When aqueous InCl2(H2O)-NH2 (before any attack on the bond shown by the dash) is calculated with B3LYP-D4/C-PCM, the In–N distance to the leaving group is 2.212 Å.